DFT (r2SCAN) predicts that AgScSe2 in P212121 has a hole mass (along b) of 0.41 m_e, a hole mass (along c) of 0.69 m_e and a hole mass (along a) of 1.2 m_e.
DFT (r2SCAN) gives scheelite-type NaLaMo2O8 in I-4 a hole mass (in the ab plane) of 2.6 m_e and a hole mass (along c) of 20 m_e.
r2SCAN+rVV10 predicts that monoclinic C11H15ClN2O2 in P21/m, monoclinic has a hole mass (along b) of 3.7 m_e.
r2SCAN+U gives monoclinic BaMnGaF7 in C2/c, monoclinic a hole mass (along b) of 26 m_e.
r2SCAN+U predicts that monoclinic La2MgVO6 in P21/c, monoclinic has a hole mass (at 25° from the normal to the bc plane) of 7.8 m_e, a hole mass (along b) of 8.3 m_e and a hole mass (at 5° from [10−1]) of 31 m_e.
r2SCAN+U gives trigonal CoGeIrO6 in P-31c, trigonal a hole mass (in the ab plane) of 2.5 m_e and a hole mass (along c) of 2.5 m_e.
r2SCAN+rVV10 gives Mg3MnSe4 in Pmn21 a hole mass (along b) of 2.0 m_e, a hole mass (along c) of 2.9 m_e and a hole mass (along a) of 4.7 m_e.
DFT (r2SCAN) predicts that triclinic Ga27As26N in P1, triclinic has a hole mass (at 28° from the normal to the bc plane) of 0.34 m_e, a hole mass (at 15° from [110]) of 0.43 m_e and a hole mass (at 16° from the normal to the ab plane) of 0.64 m_e.
DFT (r2SCAN) gives monoclinic Sr2V2O7 in C2/m, monoclinic a hole mass (along b) of 2.6 m_e, a hole mass (at 3° from c) of 3.4 m_e and a hole mass (at 3° from the normal to the bc plane) of 10 m_e.
r2SCAN+rVV10 predicts that tetragonal CuInGa4Se8 in P-42m, tetragonal has a hole mass (in the ab plane) of 0.89 m_e and a hole mass (along c) of 15 m_e.
DFT (r2SCAN) predicts that Ba9La3Mg5Nb7O36 in Pmm2 has a hole mass (along c) of 2.0 m_e, a hole mass (along a) of 7.0 m_e and a hole mass (along b) of 37 m_e.
r2SCAN+rVV10 predicts that monoclinic C12H16CdN2O8 in C2/m, monoclinic has a hole mass (along c) of 2.7 m_e and a hole mass (along b) of 19 m_e.
r2SCAN+rVV10 gives olivine-type Mg2SnSe4 a hole mass (along b) of 1.2 m_e, a hole mass (along a) of 1.7 m_e and a hole mass (along c) of 2.3 m_e.
DFT (r2SCAN) gives orthorhombic Rb2ZrF6 in Cmcm, orthorhombic a hole mass (along a) of 14 m_e and a hole mass (along c) of 21 m_e.
r2SCAN+rVV10 gives Cu3(SeO3)2I2 in C2/m a hole mass (along b) of 1.5 m_e, a hole mass (at 2° from a) of 2.5 m_e and a hole mass (at 2° from the normal to the ab plane) of 4.1 m_e.
r2SCAN+rVV10 predicts that orthorhombic Ba(NH3)2(BH4)2 in Pnc2, orthorhombic has a hole mass (along a) of 1.6 m_e and a hole mass (along b) of 1.7 m_e.
r2SCAN+U predicts that monoclinic Fe2Ti2O7 in C2/m, monoclinic has a hole mass (at 12° from the normal to the bc plane) of 1.1 m_e, a hole mass (along b) of 1.8 m_e and a hole mass (at 12° from c) of 3.1 m_e.
DFT (r2SCAN) gives monoclinic GeO2 in C2/m, monoclinic a hole mass (at 9° from c) of 1.6 m_e, a hole mass (along b) of 3.9 m_e and a hole mass (at 9° from the normal to the bc plane) of 7.7 m_e.
DFT (r2SCAN) predicts that ZnTeF6 in R-3 has a hole mass (in the ab plane) of 1.7 m_e and a hole mass (along c) of 1.3 m_e.
r2SCAN+rVV10 gives C28H20N2O4 in P-1 a hole mass (along a) of 2.2 m_e.
DFT (r2SCAN) gives Sr3Sc2MoO9 in C2/m a hole mass (along c) of 1.3 m_e, a hole mass (along b) of 14 m_e and a hole mass (normal to the bc plane) of 39 m_e.
r2SCAN+U predicts that huntite-type GdCr3(BO3)4 has a hole mass (in the ab plane) of 3.6 m_e and a hole mass (along c) of 3.8 m_e.
r2SCAN+U+rVV10 predicts that monoclinic WH2Br6 in C2/c, monoclinic has a hole mass (along c) of 1.1 m_e.
r2SCAN+rVV10 predicts that rhombohedral RbTlI2 in R-3m, rhombohedral has a hole mass (in the ab plane) of 2.9 m_e and a hole mass (along c) of 2.8 m_e.